First-principles data

- monoclinic vanadium rhenium sulfide VReS4 [Cm, #8], at 4 GPa: r2SCAN+D3(BJ) atomic volume 16.0 Å³ per atom
- tetragonal cesium copper gold chloride Cs2CuAuCl6 [I4/mmm, #139]: MACE-MPA-0 (machine-learned potential) atomic volume 30.5 Å³ per atom
- orthorhombic carbon ditelluride [Cmce, #64], at 3 GPa: HSE06+D3(BJ) atomic volume 23.3 Å³ per atom
- tetragonal PbCdSeTe [P4/nmm, #129], at 3 GPa: DFT (r2SCAN) atomic volume 27.9 Å³ per atom
- monoclinic molybdenum vanadium telluride MoV2Te4 [C2/m, #12]: PET-OMat-S (machine-learned potential) atomic volume 23.9 Å³ per atom
- orthorhombic Ti4CdAu intermetallic [Pmmn, #59]: DFT (r2SCAN) (remark: doubtful: it relaxed to a cell whose proportions differ from the given one's by over 8%) atomic volume 17.5 Å³ per atom
- monoclinic Ru3FeSc2C2P2 [Cm, #8], -1.6% biaxial strain in the (100) plane: DFT (PBEsol) atomic volume 12.8 Å³ per atom
- tetragonal WRu2Zn intermetallic [P4/mmm, #123]: DFT (r2SCAN) atomic volume 14.1 Å³ per atom